Within DFT-LDA, the (1 0 0) surface plane of UBi2 (uranium dibismuthide) in P4/nmm, no. 129 (8.8 Å film) (remark: not the ground state; doubtful: the cells may differ in a second way, such as a distortion that only some of them made, so their differences needn't come from the stated change) is found to have a work function of 4.62 eV.
Within PET-OMat-S (machine-learned potential), a neutral Te vacancy in WMoS3Te in R3m (54-atom cell, from the pure elements) (remark: doubtful: it includes the strain energy of another functional's geometry) is found to have a ΔEf of 1.01 eV.
Within DFT (r2SCAN), Pt3Ni5 in Cmmm (remark: doubtful: it includes the strain energy of another functional's geometry) is found to have an E_f of -0.09 eV atom⁻¹.
A niobium substitutional on molybdenum (Nb_{Mo}) (site 2 of 2) in TaMo2VS8 in Pmm2, no. 25 (1 in 4) was studied in rVV10, where its density of states N(E) averaged over approximately EF ± 0.4 eV equals 0.588 states/eV per atom.